Relaxed structures from a DFT study of an N vacancy near the interface of Si2N2O on Si(001)

They can include metastable forms and reference structures, such as a clean host or a free molecule. Learned potentials proposed many of the starting structures, and made any amorphous part.

A periodic cell (H8N49O25Si161, charge -1), relaxed in r2SCAN:
243
Lattice="11.5491 0 0 0 11.5491 0 -0.0578 0.2343 28.0609" pbc="T T T"
O 7.367 7.461 0.11
N 11.333 0.211 0.162
N 3.508 3.324 0.354
Si 9.494 3.893 0.713
Si 6.544 11.469 0.669
Si 1.383 0.324 0.895
Si 5.108 3.69 0.915
Si 5.899 7.622 0.864
Si 1.372 7.765 0.901
Si 9.708 0.092 0.982
Si 10.482 7.812 0.993
Si 2.08 4.017 1.131
Si 1.902 9.81 2.041
Si 5.819 1.807 2.103
Si 9.625 5.869 2.067
Si 5.967 9.643 2.1
Si 5.588 5.707 2.182
Si 9.529 2.06 2.252
Si 9.764 9.68 2.259
Si 1.671 2.088 2.409
Si 1.924 5.979 2.357
Si 7.649 5.831 3.44
Si 3.902 9.779 3.379
Si 3.809 1.935 3.484
Si 7.626 2.006 3.592
Si 11.475 5.794 3.592
Si 7.789 9.64 3.575
Si 0.098 9.771 3.622
Si 11.362 2.064 3.745
Si 3.828 5.946 3.682
Si 3.832 0.072 4.892
Si 7.699 0.059 4.921
Si 3.833 3.905 4.868
Si 7.674 3.962 4.896
Si 7.686 7.725 4.91
Si 11.537 7.789 4.913
Si 3.867 7.918 4.906
Si 11.512 0.104 5.022
Si 11.477 3.974 5.049
Si 5.743 3.979 6.249
Si 1.928 0.113 6.305
Si 5.759 0.105 6.27
Si 1.929 3.935 6.273
Si 9.544 3.979 6.339
Si 1.927 7.822 6.268
Si 5.767 7.84 6.29
Si 9.609 7.789 6.292
Si 9.577 0.091 6.351
Si 5.763 2.065 7.623
Si 1.941 5.873 7.613
Si 5.732 5.891 7.634
Si 1.923 2.046 7.662
Si 9.578 2.052 7.683
Si 9.593 5.891 7.689
Si 1.899 9.736 7.657
Si 9.577 9.712 7.689
Si 5.76 9.759 7.662
Si -0.018 2.066 9.012
Si 3.847 2.09 9.008
Si 7.655 2.094 9.039
Si 0.016 5.864 8.987
Si 3.822 5.88 9.017
Si 7.651 5.909 9.015
Si -0.018 9.738 9.025
Si 3.829 9.762 9.022
Si 7.653 9.765 9.054
Si 0.009 7.779 10.342
Si 3.82 7.812 10.348
Si -0.015 0.148 10.361
Si 3.838 0.181 10.36
Si 7.658 0.175 10.385
Si -0.001 3.977 10.413
Si 3.814 3.982 10.432
Si 7.658 4.021 10.433
Si 7.639 7.817 10.377
Si 1.917 0.23 11.719
Si 9.603 0.165 11.704
Si 1.919 7.83 11.725
Si 5.711 7.789 11.731
Si 9.613 7.79 11.654
Si 5.737 0.202 11.752
Si 1.894 3.997 11.84
Si 5.725 4.017 11.815
Si 9.616 4.019 11.78
Si 9.627 9.725 12.947
Si 1.913 9.824 12.975
Si 5.709 9.757 12.977
Si 9.624 2.063 13.108
Si 9.61 5.971 13.143
Si 1.894 2.074 13.241
Si 5.747 2.106 13.199
Si 5.681 5.931 13.214
Si 1.915 5.965 13.179
Si 7.672 9.592 14.208
Si 3.806 9.809 14.34
Si -0.009 9.916 14.287
Si 7.734 2.004 14.501
Si 7.663 5.842 14.495
Si -0.012 6.141 14.521
Si 3.845 2.131 14.63
Si 11.46 2.147 14.586
Si 3.77 5.951 14.675
Si 7.673 11.43 15.578
Si -0.031 4.206 15.806
Si 7.611 7.809 15.758
Si 0.071 8.203 15.825
Si 3.876 11.632 15.817
Si 7.793 3.932 15.905
Si 3.691 8.035 15.873
Si 11.408 11.669 15.855
Si 3.759 4.024 16.126
Si 9.586 8.287 16.929
Si 5.858 10.747 16.872
Si 1.861 11.335 17.016
Si 5.652 8.216 17.097
Si 5.868 3.668 17.229
Si 1.893 8.946 17.199
Si 9.378 11.174 17.156
Si 9.716 4.445 17.283
Si 1.691 4.469 17.37
O 9.268 1.053 17.999
N 1.539 5.954 18.078
N 9.108 9.65 18.056
N 6.082 2.189 18.268
H 10.025 3.386 18.264
O 1.347 3.219 18.409
Si 9.786 6.581 18.44
O 5.317 7.257 18.442
N 1.925 0.533 18.599
N 6.295 4.683 18.631
Si 6.15 0.49 18.726
N 8.264 7.182 19.037
Si 1.696 2.058 19.436
Si 5.459 5.947 19.426
Si 8.833 1.457 19.492
Si 6.632 3.256 19.512
Si 8.326 8.861 19.467
Si 1.079 6.349 19.621
Si 1.723 9.216 19.584
N 4.87 11.146 19.584
Si 3.305 0.223 19.673
N 10.99 6.919 19.684
H 7.87 6.685 19.831
N 7.49 0.464 19.877
O 6.837 9.36 19.941
O 0.14 9.499 19.908
N 3.353 1.945 19.968
N 8.232 3.009 19.991
N 4.084 5.074 20.013
N 2.136 7.719 20.346
O 10.099 1.121 20.447
N 2.55 10.449 20.54
Si 4.092 3.331 20.653
Si 10.878 8.312 20.691
Si 5.513 9.953 20.74
O 5.693 3.065 20.842
O 6.271 6.417 20.825
N 1.289 5.203 20.854
N 9.271 8.776 20.923
N 0.813 2.363 20.979
Si 2.955 5.397 21.252
N 4.737 8.523 21.433
Si 7.486 0.293 21.589
Si 10.836 1.993 21.603
Si 8.433 3.226 21.705
O 10.049 3.428 21.812
Si 1.339 3.792 21.805
Si 3.08 8.027 21.795
N 3.056 3.789 21.888
N 6.025 11.078 21.983
Si 5.92 7.395 22.102
H 7.699 4.393 22.175
O -0.006 8.171 22.176
Si 2.414 10.669 22.21
N 8.701 10.931 22.339
N 8.031 1.723 22.499
N 3.058 6.495 22.541
Si 8.705 9.246 22.462
N 7.191 8.419 22.729
O 3.597 11.643 22.651
O 1.079 11.345 22.791
N 2.598 9.175 22.966
Si 5.102 0.254 23.195
N 10.75 1.336 23.22
Si 9.128 0.661 23.41
N 5.16 1.962 23.375
H 6.043 2.455 23.36
N 0.797 4.159 23.467
N 5.391 6.34 23.478
H 6.806 8.774 23.606
Si 11.117 8.034 23.733
Si 0.823 0.991 23.866
O 7.96 6.037 23.884
N 10.553 6.454 23.932
N 9.747 9.083 23.911
N 2.214 2.032 23.972
Si 3.781 5.907 24.001
Si 3.882 2.549 24.294
Si 11.33 5.052 24.428
N 3.492 4.247 24.451
Si 6.536 5.921 24.618
Si 2.217 9.309 24.615
Si 1.891 3.585 24.671
Si 9.229 5.914 24.83
N 0.891 8.182 24.845
N 5.364 11.302 24.804
H 1.835 10.658 24.907
N 8.513 11.516 24.909
N 9.876 4.318 25.023
H 5.179 10.358 25.119
O 6.558 4.413 25.214
Si 9.207 9.986 25.276
O 0.568 0.634 25.437
N 3.217 6.722 25.428
O 3.476 9.243 25.714
O 6.443 7.043 25.806
N 0.657 5.512 25.891
Si 1.517 6.95 25.879
N 4.136 2.039 25.976
Si 5.414 0.923 26.056
N 6.862 1.906 26.136
O 8.071 9.145 26.098
N 9.797 1.698 26.313
N 1.625 3.194 26.345
O 8.94 6.655 26.253
O 10.401 10.447 26.296
Si 8.26 0.939 26.362
Si 9.764 3.393 26.445
Si 10.979 0.433 26.534
Si 6.876 3.575 26.59
Si 7.71 7.662 26.611
Si 3.563 7.904 26.645
Si 2.952 2.41 27.147
Si 0.794 4.391 27.254
N 8.369 3.839 27.362
N 1.998 7.657 27.391
O 5.458 11.611 27.451
O 5.79 4.208 27.571
H 10.015 8.202 27.646
N 10.788 3.943 27.7
O 4.724 8.013 27.731
O 2.424 0.992 27.804
N 8.146 0.267 28.008

A periodic cell (H8N49O25Si161, charge +3), relaxed in r2SCAN:
243
Lattice="11.5491 0 0 0 11.5491 0 -0.0578 0.2343 28.0609" pbc="T T T"
O 7.363 7.478 0.113
N 11.322 0.231 0.171
N 3.488 3.342 0.371
Si 9.479 3.905 0.704
Si 6.54 11.477 0.652
Si 1.374 0.338 0.893
Si 5.09 3.697 0.918
Si 5.895 7.638 0.855
Si 1.365 7.78 0.899
Si 9.702 0.101 0.979
Si 10.471 7.815 0.994
Si 2.062 4.034 1.14
Si 5.798 1.805 2.123
Si 9.615 5.871 2.082
Si 5.954 9.649 2.114
Si 1.892 9.812 2.061
Si 5.59 5.716 2.191
Si 9.518 2.072 2.262
Si 9.757 9.677 2.266
Si 1.669 2.098 2.429
Si 1.916 5.993 2.371
Si 7.643 5.819 3.447
Si 3.893 9.771 3.383
Si 3.799 1.915 3.496
Si 7.615 1.989 3.594
Si 11.464 5.788 3.598
Si 7.781 9.636 3.573
Si 0.089 9.763 3.629
Si 11.353 2.048 3.749
Si 3.826 5.932 3.686
Si 3.828 0.051 4.909
Si 3.824 3.89 4.885
Si 7.659 3.947 4.909
Si 7.681 7.711 4.918
Si 11.526 7.773 4.929
Si 3.86 7.903 4.92
Si 7.693 11.588 4.933
Si 11.508 0.087 5.036
Si 11.47 3.963 5.062
Si 1.923 0.088 6.312
Si 5.753 0.079 6.276
Si 1.921 3.904 6.283
Si 5.737 3.945 6.262
Si 9.532 3.943 6.345
Si 1.919 7.798 6.274
Si 5.764 7.819 6.297
Si 9.597 7.768 6.302
Si 9.572 0.065 6.353
Si 5.755 2.025 7.634
Si 1.93 5.845 7.619
Si 5.73 5.862 7.639
Si 1.916 2.009 7.671
Si 9.573 2.011 7.689
Si 9.58 5.859 7.694
Si 1.897 9.708 7.664
Si 5.759 9.734 7.673
Si 9.573 9.689 7.696
Si 3.842 2.044 9.011
Si 7.65 2.03 9.041
Si 11.524 2.023 9.011
Si 0.003 5.821 8.986
Si 3.818 5.839 9.015
Si 7.641 5.858 9.03
Si 3.825 9.732 9.025
Si 11.526 9.707 9.026
Si 7.653 9.736 9.062
Si 0.001 7.742 10.328
Si 3.823 7.775 10.337
Si -0.022 0.108 10.367
Si 3.834 0.138 10.37
Si 7.655 0.126 10.419
Si -0.012 3.927 10.403
Si 3.809 3.933 10.421
Si 7.65 3.941 10.423
Si 7.643 7.785 10.371
Si 9.613 0.115 11.735
Si 1.909 0.188 11.722
Si 5.712 7.741 11.723
Si 1.913 7.78 11.702
Si 9.614 7.751 11.651
Si 5.719 0.135 11.783
Si 1.889 3.946 11.821
Si 5.72 3.925 11.806
Si 9.607 3.945 11.765
Si 5.689 9.687 13.01
Si 9.634 9.67 12.973
Si 1.907 9.768 12.953
Si 9.623 2.019 13.14
Si 1.917 5.908 13.141
Si 9.58 5.897 13.088
Si 1.884 2.03 13.241
Si 5.727 2.033 13.236
Si 5.726 5.85 13.151
Si 7.671 9.542 14.223
Si 0.025 9.844 14.309
Si 11.501 6.06 14.438
Si 3.749 9.695 14.365
Si 7.727 1.962 14.529
Si 7.671 5.79 14.485
Si 11.486 2.13 14.627
Si 3.825 5.853 14.569
Si 3.792 2.051 14.68
Si 7.657 11.386 15.581
Si -0.023 4.221 15.848
Si 7.604 7.754 15.755
Si 3.734 7.853 15.82
Si 0.018 8.059 15.762
Si 7.807 3.9 15.91
Si 3.897 11.489 15.871
Si 11.352 11.598 15.869
Si 3.8 4.017 16.108
Si 9.561 8.235 16.931
Si 5.887 10.689 16.934
Si 1.83 11.671 17.014
Si 5.658 8.168 17.097
Si 9.337 11.141 17.191
Si 5.891 3.669 17.251
Si 9.716 4.42 17.328
Si 1.774 4.6 17.346
Si 1.841 7.832 17.283
O 9.276 1.025 18.011
N 9.09 9.61 18.048
N 1.663 6.215 18.076
N 6.091 2.195 18.273
H 10.08 3.349 18.277
O 1.446 3.48 18.512
Si 9.758 6.566 18.48
O 5.311 7.256 18.453
N 1.916 0.725 18.574
N 6.309 4.692 18.637
Si 6.169 0.506 18.754
N 8.251 7.168 19.081
Si 5.493 5.962 19.45
Si 8.857 1.468 19.508
Si 1.711 2.239 19.5
Si 6.655 3.265 19.522
Si 8.302 8.858 19.482
Si 1.694 9.276 19.543
N 4.862 11.203 19.6
Si 3.32 0.323 19.684
Si 1.09 6.46 19.733
N 10.998 6.955 19.684
O 0.106 9.531 19.832
N 7.508 0.481 19.889
H 7.881 6.688 19.898
O 6.815 9.385 19.915
N 3.368 2.033 19.969
N 8.255 3.025 19.984
N 4.104 5.109 20.021
O 10.141 1.164 20.445
N 2.122 7.809 20.362
N 2.475 10.555 20.463
Si 4.13 3.386 20.69
Si 10.857 8.374 20.687
N 1.333 5.249 20.842
O 6.282 6.45 20.843
Si 5.519 9.989 20.755
O 5.722 3.094 20.854
N 9.253 8.81 20.924
N 0.816 2.455 20.996
Si 2.999 5.44 21.277
N 4.735 8.56 21.427
Si 7.496 0.327 21.607
Si 10.837 2.048 21.621
Si 8.437 3.265 21.709
O 10.051 3.481 21.811
Si 3.091 8.085 21.818
N 3.074 3.841 21.908
Si 1.356 3.858 21.854
N 6.033 11.112 21.986
H 7.693 4.436 22.15
Si 5.921 7.43 22.12
O -0.01 8.236 22.158
Si 2.389 10.742 22.166
N 8.721 10.97 22.341
N 8.041 1.762 22.501
Si 8.701 9.287 22.478
O 3.599 11.72 22.525
N 3.053 6.551 22.55
N 7.181 8.47 22.731
O 1.071 11.413 22.774
N 2.594 9.259 22.939
Si 5.078 0.305 23.171
N 10.754 1.394 23.233
Si 9.136 0.7 23.421
N 5.151 2.011 23.366
H 6.048 2.479 23.402
N 0.809 4.225 23.48
N 5.385 6.376 23.482
H 6.791 8.835 23.603
Si 11.116 8.075 23.727
Si 0.825 1.038 23.878
O 7.95 6.063 23.874
N 10.55 6.495 23.921
N 9.745 9.116 23.914
N 2.212 2.082 23.97
Si 3.781 5.952 24.022
Si 3.884 2.594 24.307
Si 11.326 5.102 24.442
N 3.493 4.291 24.464
Si 6.532 5.949 24.624
Si 2.215 9.368 24.603
Si 1.894 3.632 24.688
Si 9.222 5.952 24.819
N 0.903 8.225 24.821
N 5.305 11.339 24.779
H 1.839 10.719 24.893
N 8.508 11.543 24.909
N 9.876 4.357 25.02
H 5.145 10.387 25.085
O 6.546 4.44 25.219
Si 9.204 10.014 25.283
O 0.57 0.673 25.446
N 3.212 6.763 25.438
O 3.471 9.283 25.7
O 6.435 7.073 25.806
N 0.65 5.558 25.904
Si 1.511 6.997 25.878
Si 5.396 0.942 26.049
N 4.128 2.072 25.983
N 6.849 1.922 26.136
O 8.068 9.177 26.108
O 8.935 6.687 26.244
N 9.789 1.727 26.317
O 10.399 10.478 26.301
Si 8.253 0.966 26.357
N 1.617 3.231 26.353
Si 9.757 3.424 26.438
Si 10.973 0.464 26.532
Si 6.864 3.593 26.587
Si 7.704 7.69 26.609
Si 3.557 7.951 26.644
Si 2.939 2.434 27.149
Si 0.781 4.427 27.259
N 8.358 3.86 27.359
N 1.988 7.708 27.391
O 5.455 11.618 27.44
O 5.777 4.203 27.582
H 10.004 8.2 27.648
N 10.778 3.968 27.703
O 4.715 8.046 27.736
O 2.415 1.018 27.814
N 8.142 0.286 28.016

A periodic cell (H8N49O25Si161, charge +1), relaxed in r2SCAN:
243
Lattice="11.5491 0 0 0 11.5491 0 -0.0578 0.2343 28.0609" pbc="T T T"
O 7.374 7.492 0.106
N 11.322 0.234 0.173
N 3.499 3.341 0.361
Si 9.49 3.914 0.711
Si 6.535 11.481 0.671
Si 1.379 0.337 0.896
Si 5.102 3.704 0.92
Si 5.908 7.631 0.872
Si 1.369 7.771 0.907
Si 9.698 0.099 0.991
Si 10.48 7.811 0.991
Si 2.072 4.028 1.143
Si 1.896 9.811 2.04
Si 5.809 1.81 2.1
Si 9.621 5.872 2.075
Si 5.963 9.645 2.101
Si 9.521 2.067 2.248
Si 5.591 5.71 2.187
Si 9.756 9.674 2.255
Si 1.666 2.09 2.413
Si 1.92 5.985 2.367
Si 7.646 5.813 3.448
Si 3.896 9.758 3.378
Si 3.803 1.919 3.483
Si 7.619 1.989 3.588
Si 11.469 5.777 3.598
Si 7.785 9.618 3.573
Si 0.09 9.749 3.62
Si 11.353 2.045 3.742
Si 3.827 5.93 3.688
Si 3.823 0.047 4.884
Si 3.828 3.882 4.867
Si 7.665 3.936 4.897
Si 7.677 7.703 4.914
Si 11.526 7.766 4.919
Si 3.861 7.896 4.915
Si 7.693 11.583 4.911
Si 11.503 0.079 5.014
Si 11.468 3.95 5.05
Si 5.736 3.938 6.249
Si 1.919 0.073 6.295
Si 5.75 0.062 6.256
Si 1.921 3.896 6.27
Si 9.533 3.935 6.34
Si 9.596 7.748 6.301
Si 1.918 7.784 6.271
Si 5.762 7.802 6.3
Si 9.569 11.597 6.338
Si 5.752 2.01 7.61
Si 1.929 5.827 7.613
Si 5.725 5.841 7.638
Si 1.913 1.998 7.652
Si 9.569 1.997 7.672
Si 9.574 5.838 7.695
Si 1.889 9.698 7.654
Si 5.753 9.724 7.663
Si 9.565 9.675 7.686
Si 3.838 2.023 8.994
Si 7.643 2.008 9.022
Si 11.52 2.001 8.998
Si 0 5.799 8.984
Si 3.812 5.817 9.014
Si 7.635 5.832 9.034
Si 3.819 9.714 9.019
Si 11.52 9.689 9.019
Si 7.645 9.718 9.056
Si -0.01 7.721 10.323
Si 3.814 7.754 10.332
Si 3.826 0.126 10.364
Si 7.645 0.115 10.411
Si 11.519 0.091 10.361
Si -0.017 3.898 10.402
Si 3.806 3.905 10.417
Si 7.64 3.903 10.426
Si 7.628 7.763 10.365
Si 9.599 7.727 11.639
Si 9.601 0.102 11.725
Si 1.901 0.164 11.719
Si 5.703 7.722 11.717
Si 1.905 7.755 11.692
Si 5.712 0.124 11.777
Si 1.885 3.898 11.817
Si 5.708 3.883 11.81
Si 9.598 3.893 11.766
Si 1.894 9.74 12.946
Si 5.68 9.674 12.994
Si 9.605 9.653 12.951
Si 5.723 5.821 13.137
Si 1.911 5.872 13.118
Si 9.555 5.86 13.063
Si 9.633 1.976 13.174
Si 1.877 1.992 13.26
Si 5.7 2.001 13.266
Si 7.649 9.546 14.215
Si 3.75 9.691 14.343
Si -0.008 9.824 14.27
Si 11.482 5.977 14.387
Si 7.716 1.943 14.532
Si 3.821 5.801 14.54
Si 7.661 5.771 14.48
Si 3.764 1.97 14.723
Si 11.498 2.05 14.675
Si 7.627 11.376 15.6
Si 7.578 7.747 15.735
Si 11.483 7.995 15.655
Si 3.77 7.824 15.756
Si 7.81 3.886 15.915
Si -0.023 4.181 15.853
Si 3.789 11.409 15.937
Si 11.392 11.503 15.913
Si 3.797 3.981 16.095
Si 9.534 8.211 16.908
Si 5.838 10.685 16.933
Si 1.799 7.758 17.051
Si 5.652 8.176 17.093
Si 5.885 3.66 17.231
Si 9.344 11.142 17.154
Si 1.767 11.189 17.243
Si 9.725 4.421 17.341
Si 1.788 4.587 17.313
O 9.28 1.014 18.011
N 1.683 6.255 18.016
N 9.145 9.607 18.037
O 1.724 9.448 18.062
N 6.067 2.187 18.271
H 10.076 3.354 18.302
O 1.461 3.482 18.497
Si 9.775 6.592 18.482
O 5.32 7.262 18.451
N 1.875 0.651 18.617
N 6.308 4.688 18.62
Si 6.124 0.498 18.757
N 8.296 7.195 19.147
Si 1.698 2.203 19.446
Si 5.495 5.958 19.428
Si 8.838 1.466 19.495
Si 6.637 3.261 19.508
Si 8.36 8.897 19.48
N 11.071 7.095 19.604
N 4.82 11.182 19.637
Si 3.272 0.31 19.733
Si 1.136 6.526 19.679
Si 1.453 9.399 19.797
N 7.48 0.492 19.889
N 3.349 2.025 19.955
N 8.237 3.025 19.972
N 4.096 5.114 19.986
H 7.91 6.719 19.957
O 6.868 9.403 19.952
N 2.158 7.887 20.303
O 10.12 1.169 20.448
N 2.379 10.619 20.593
Si 4.106 3.387 20.658
Si 11.004 8.498 20.658
O 5.698 3.102 20.84
N 1.332 5.301 20.791
O 6.274 6.44 20.826
Si 5.546 10.002 20.768
N 9.388 8.956 20.872
N 0.797 2.48 20.954
Si 3.002 5.456 21.246
N 4.769 8.578 21.428
Si 7.491 0.355 21.61
Si 10.83 2.072 21.607
Si 8.424 3.284 21.691
O 10.039 3.505 21.786
Si 1.337 3.891 21.802
Si 3.121 8.121 21.799
N 3.052 3.859 21.871
N 6.039 11.129 22.002
H 7.683 4.46 22.119
Si 5.954 7.437 22.1
O 0.031 8.255 22.174
Si 2.399 10.77 22.283
N 8.722 11.01 22.343
Si 8.764 9.329 22.44
N 8.031 1.793 22.502
N 3.075 6.574 22.508
O 3.609 0.199 22.599
N 7.268 8.439 22.673
O 1.06 11.404 22.873
N 2.637 9.258 22.98
Si 5.106 0.327 23.2
N 10.751 1.432 23.227
Si 9.131 0.737 23.429
N 5.155 2.037 23.37
H 6.046 2.511 23.44
N 0.809 4.261 23.438
N 5.404 6.402 23.469
H 6.992 8.655 23.634
Si 11.132 8.098 23.737
Si 0.811 1.085 23.908
O 7.956 6.065 23.872
N 10.551 6.521 23.918
N 9.769 9.155 23.895
N 2.201 2.12 23.961
Si 3.793 5.979 23.995
Si 3.877 2.611 24.309
N 3.499 4.318 24.432
Si 11.328 5.118 24.42
Si 6.538 5.955 24.622
Si 2.239 9.364 24.645
Si 1.892 3.68 24.674
Si 9.228 5.963 24.817
N 0.908 8.236 24.84
N 5.345 11.359 24.798
H 1.858 10.716 24.931
N 8.508 11.571 24.907
N 9.884 4.37 25.006
H 5.236 10.399 25.095
O 6.544 4.448 25.211
Si 9.209 10.043 25.27
N 3.223 6.789 25.407
O 0.57 0.706 25.465
O 3.488 9.293 25.745
O 6.449 7.089 25.793
N 0.678 5.547 25.868
Si 1.526 6.995 25.875
N 4.126 2.083 25.975
Si 5.402 0.963 26.069
N 6.851 1.944 26.142
O 8.075 9.182 26.072
O 8.943 6.699 26.238
N 9.789 1.745 26.313
N 1.63 3.248 26.336
O 10.405 10.496 26.283
Si 8.252 0.983 26.376
Si 9.76 3.442 26.434
Si 10.972 0.482 26.551
Si 6.867 3.613 26.594
Si 7.715 7.704 26.609
Si 3.569 7.94 26.659
Si 2.938 2.44 27.151
Si 0.794 4.432 27.258
N 8.365 3.886 27.35
N 2.002 7.676 27.393
O 5.449 11.634 27.448
O 5.777 4.236 27.572
H 10.02 8.2 27.641
N 10.783 3.993 27.686
O 4.733 8.014 27.738
O 2.403 1.02 27.791
N 8.139 0.287 28.006

A periodic cell (H8N49O25Si161, net moment 1 μB), relaxed in r2SCAN:
243
Lattice="11.5491 0 0 0 11.5491 0 -0.0578 0.2343 28.0609" pbc="T T T"
O 7.371 7.506 0.104
N 11.32 0.238 0.175
N 3.499 3.347 0.367
Si 9.49 3.917 0.719
Si 6.534 11.489 0.673
Si 1.378 0.344 0.894
Si 5.102 3.709 0.925
Si 5.904 7.638 0.87
Si 1.371 7.777 0.908
Si 9.696 0.1 0.989
Si 10.482 7.81 0.989
Si 2.072 4.032 1.149
Si 1.897 9.815 2.038
Si 5.81 1.813 2.103
Si 9.623 5.872 2.078
Si 5.96 9.649 2.1
Si 9.52 2.065 2.25
Si 5.592 5.714 2.187
Si 9.755 9.672 2.25
Si 1.667 2.091 2.415
Si 1.922 5.989 2.369
Si 7.646 5.809 3.449
Si 3.894 9.754 3.376
Si 3.803 1.914 3.483
Si 7.619 1.984 3.59
Si 11.472 5.773 3.598
Si 7.784 9.612 3.568
Si 0.09 9.744 3.614
Si 11.353 2.039 3.743
Si 3.828 5.926 3.689
Si 3.829 3.877 4.867
Si 7.666 3.93 4.897
Si 7.677 7.698 4.912
Si 11.527 7.761 4.916
Si 3.861 7.892 4.913
Si 3.821 11.588 4.88
Si 7.693 11.573 4.908
Si 11.506 0.068 5.009
Si 11.469 3.943 5.049
Si 5.737 3.926 6.249
Si 5.748 11.595 6.248
Si 1.919 0.06 6.292
Si 1.921 3.886 6.27
Si 9.534 3.924 6.339
Si 9.598 7.737 6.296
Si 1.918 7.775 6.27
Si 5.761 7.792 6.296
Si 9.573 11.581 6.33
Si 1.913 1.983 7.647
Si 5.75 1.991 7.6
Si 1.929 5.817 7.612
Si 5.725 5.832 7.635
Si 9.574 1.976 7.661
Si 9.575 5.828 7.691
Si 1.889 9.686 7.654
Si 5.751 9.711 7.659
Si 9.567 9.661 7.682
Si 3.838 2.004 8.988
Si 7.646 1.972 8.999
Si 11.521 1.982 8.994
Si -0.001 5.786 8.984
Si 3.813 5.804 9.013
Si 7.636 5.817 9.028
Si 3.82 9.697 9.018
Si 7.646 9.697 9.048
Si 11.52 9.672 9.019
Si -0.01 7.706 10.327
Si 3.814 7.738 10.335
Si 3.825 0.107 10.363
Si 7.646 0.087 10.403
Si -0.017 3.88 10.395
Si 3.806 3.885 10.408
Si 7.642 3.866 10.386
Si 7.629 7.749 10.364
Si 11.52 11.622 10.361
Si 9.598 7.708 11.643
Si 1.901 0.142 11.72
Si 9.581 3.86 11.734
Si 1.906 7.733 11.696
Si 5.706 7.699 11.717
Si 9.599 11.621 11.723
Si 5.726 3.841 11.773
Si 1.886 3.882 11.809
Si 5.714 11.643 11.772
Si 9.542 5.815 13.031
Si 9.618 9.632 12.968
Si 1.897 9.719 12.953
Si 5.672 9.65 13.003
Si 1.916 5.848 13.122
Si 5.747 5.766 13.094
Si 5.698 1.976 13.25
Si 9.618 1.956 13.152
Si 1.874 1.976 13.253
Si 7.65 9.536 14.216
Si 0.008 9.807 14.298
Si 11.46 5.942 14.357
Si 3.743 9.668 14.364
Si 7.708 1.931 14.524
Si 3.861 5.749 14.498
Si 7.662 5.757 14.464
Si 11.476 2.026 14.648
Si 3.769 1.931 14.709
Si 11.469 7.936 15.626
Si 7.615 11.368 15.602
Si 3.817 7.748 15.706
Si 7.581 7.735 15.73
Si 11.509 4.141 15.824
Si 7.804 3.88 15.91
Si 11.4 11.517 15.922
Si 3.737 11.398 15.958
Si 3.791 3.94 16.072
Si 1.82 7.324 16.761
Si 9.537 8.217 16.893
Si 5.813 10.69 16.925
Si 5.653 8.178 17.079
Si 9.345 11.146 17.145
Si 5.875 3.656 17.225
Si 9.723 4.423 17.326
Si 1.769 4.496 17.292
Si 1.728 11.234 17.327
O 9.283 1.015 18.015
N 1.676 6.1 18.018
N 9.141 9.61 18.029
O 1.617 9.771 18.161
N 6.062 2.196 18.281
H 10.062 3.359 18.294
O 5.33 7.278 18.448
O 1.425 3.474 18.526
Si 9.788 6.608 18.471
N 1.913 0.764 18.638
N 6.299 4.697 18.611
Si 6.124 0.505 18.753
N 8.307 7.199 19.15
Si 5.5 5.976 19.422
Si 8.844 1.481 19.494
Si 1.722 2.241 19.497
Si 6.635 3.278 19.508
Si 8.366 8.902 19.477
Si 1.154 6.548 19.639
N 11.09 7.124 19.573
N 4.818 11.206 19.64
Si 3.27 0.35 19.751
Si 1.443 9.478 19.779
N 7.484 0.507 19.889
N 3.369 2.057 20.036
N 8.237 3.04 19.972
N 4.106 5.141 19.999
H 7.937 6.723 19.967
O 6.874 9.419 19.956
N 2.16 7.932 20.261
O 10.127 1.205 20.456
Si 11.027 8.525 20.645
N 2.378 10.672 20.628
Si 4.121 3.426 20.697
N 1.332 5.345 20.797
O 6.278 6.463 20.824
Si 5.545 10.024 20.76
O 5.718 3.147 20.859
N 9.395 8.963 20.869
N 0.804 2.521 20.997
Si 3 5.498 21.241
N 4.766 8.606 21.426
Si 7.491 0.37 21.607
Si 10.832 2.109 21.618
Si 8.416 3.3 21.689
O 10.027 3.535 21.801
Si 1.34 3.944 21.814
Si 3.106 8.158 21.769
N 3.056 3.915 21.897
N 6.037 11.149 22.004
H 7.673 4.474 22.122
Si 5.949 7.462 22.091
O 0.028 8.245 22.173
Si 2.397 10.801 22.303
N 8.723 11.025 22.341
Si 8.768 9.341 22.428
N 8.028 1.808 22.504
N 3.075 6.618 22.502
O 3.606 0.211 22.674
N 7.268 8.457 22.671
O 1.054 11.425 22.901
N 2.625 9.275 22.976
Si 5.118 0.342 23.213
N 10.746 1.461 23.238
Si 9.13 0.754 23.424
N 5.162 2.054 23.381
H 6.049 2.539 23.429
N 0.815 4.3 23.459
N 5.402 6.421 23.465
H 6.987 8.684 23.628
Si 11.13 8.108 23.73
Si 0.807 1.115 23.916
O 7.952 6.078 23.874
N 10.544 6.535 23.936
N 9.77 9.169 23.89
N 2.201 2.149 23.97
Si 3.787 6.006 23.982
Si 3.878 2.631 24.308
N 3.507 4.343 24.445
Si 11.326 5.14 24.442
Si 6.531 5.974 24.618
Si 2.236 9.374 24.639
Si 1.9 3.706 24.678
Si 9.221 5.973 24.823
N 0.903 8.248 24.841
N 5.376 11.375 24.81
H 1.846 10.719 24.947
N 8.512 11.585 24.907
N 9.881 4.382 25.019
H 5.248 10.416 25.106
O 6.546 4.47 25.221
Si 9.212 10.056 25.263
N 3.215 6.804 25.406
O 0.573 0.736 25.476
O 3.492 9.307 25.738
O 6.442 7.111 25.789
N 0.662 5.574 25.898
Si 1.52 7.013 25.879
N 4.125 2.096 25.977
Si 5.405 0.981 26.074
O 8.081 9.195 26.073
N 6.853 1.961 26.15
O 8.929 6.704 26.246
N 9.786 1.755 26.325
N 1.634 3.274 26.342
O 10.409 10.508 26.279
Si 8.251 0.992 26.375
Si 9.759 3.453 26.443
Si 10.971 0.494 26.552
Si 6.869 3.63 26.599
Si 7.709 7.719 26.606
Si 3.568 7.955 26.653
Si 2.937 2.454 27.15
Si 0.792 4.447 27.269
N 8.365 3.898 27.361
N 2.004 7.696 27.394
O 5.442 11.654 27.457
O 5.776 4.245 27.578
H 10.025 8.195 27.638
N 10.784 3.993 27.698
O 4.73 8.024 27.737
O 2.398 1.032 27.788
N 8.136 0.291 28.006
